At the r²SCAN+U level, Cu$_3$FeGaRh$_3$O$_9$ (P3m1) shows a theoretical band gap of 1.03 eV.
According to HSE06, Ca$_6$La$_2$NiMn$_3$Ge$_4$O$_{24}$ (R$\bar{3}$) has a theoretical band gap of 1.65 eV.
At the r²SCAN level, GdTaO4 (P2/c) shows a theoretical band gap of 4.51 eV.
At the HSE06 level, ordered Cs$_{0.875}$Li$_{0.125}$Sn (Pa$\bar{3}$) shows a theoretical band gap of 1.60 eV.
At the HSE06 level, CoIBr (I212121) shows a theoretical band gap of 3.23 eV.
According to r²SCAN, niobium digermanide (Cmcm) (spin-paired calculation) has a theoretical band gap of 0.00 eV. Measurements on NbGe2 (phase not stated) find a band gap of 0 eV (metallic, no gap).
According to HSE06, TlCa$_3$N$_3$ (P4/mmm) has a theoretical band gap of 0.00 eV.
According to r²SCAN, Sr$_3$NiPt$_5$ (Imma) (spin-paired calculation) has a theoretical band gap of 0.00 eV.
At the r²SCAN level, Ti4Ru3Cu3 (Pmma) shows a theoretical band gap of 0.00 eV.
At the r²SCAN+rVV10 level, HgNbSe$_3$ (P2$_1$) shows a theoretical band gap of 0.00 eV.
According to r²SCAN+rVV10, ZrSn$_2$Se$_6$ (P$\bar{3}$m1) has a theoretical band gap of 0.69 eV.
According to r²SCAN+U+rVV10, V$_2$MoO$_7$ (Fmmm) has a theoretical band gap of 0.15 eV.
According to HSE06, GeNb$_2$MoO$_{10}$ (P$\bar{4}$) has a theoretical band gap of 3.18 eV.
According to r²SCAN0, Ca$_7$La$_2$SmLuO$_9$ (Cmmm) (remark: 4f levels left out) has a theoretical band gap of 0.00 eV.
According to r²SCAN, CsRb2AgO(NO3)F (P321) (no spin) has a theoretical band gap of 1.19 eV.
According to r²SCAN+rVV10, MgAlSb (P3) has a theoretical band gap of 0.00 eV.
At the r²SCAN+rVV10 level, BiSbS (P4/nmm) shows a theoretical band gap of 0.00 eV.
At the r²SCAN level, TiNbCrMnNi (Cm) shows a theoretical band gap of 0.00 eV.
According to r²SCAN, FeIn$_2$Te$_4$ (Cm) has a theoretical band gap of 0.46 eV.
At the r²SCAN+rVV10 level, ordered Tl$_4$Ba$_{0.5}$Ca$_{0.5}$Te$_3$ (I4/m) shows a theoretical band gap of 0.59 eV.
At the HSE06 level, Al$_3$Sn$_2$F$_{17}$ (C2/c) shows a theoretical band gap of 6.55 eV.
At the HSE06 level, thallium hexachlorostannate (Fm$\bar{3}$m) shows a theoretical band gap of 3.65 eV.
At the r²SCAN level, CoSnGe (P21) shows a theoretical band gap of 0.00 eV.
According to r²SCAN, Mn$_2$Ga$_6$P (Cmm2) has a theoretical band gap of 0.00 eV.
According to r²SCAN+U, RbAgNiF$_6$ (F$\bar{4}$3m) has a theoretical band gap of 0.48 eV.
According to HSE06, Al$_6$WO$_{12}$ (R$\bar{3}$) has a theoretical band gap of 4.28 eV.
At the r²SCAN level, NiZrWN$_4$ (Imma) shows a theoretical band gap of 1.20 eV.
According to r²SCAN+rVV10, Ca$_6$MnBi$_3$N$_2$ (I4/mmm) has a theoretical band gap of 0.00 eV.
According to r²SCAN+U, Sr$_2$NiRhO$_6$ (Fm$\bar{3}$m) has a theoretical band gap of 0.45 eV.
At the HSE06 level, TcBO$_4$ (I4$_1$/amd) shows a theoretical band gap of 0.95 eV.
At the r²SCAN level, cubic nickel diphosphide shows a theoretical band gap of 0.00 eV. In experiments on NiP2 (C2/c), the optical gap is 0.73 eV (298 K).
According to r²SCAN, ZnBeWMoN4 (R3m) has a theoretical band gap of 0.23 eV.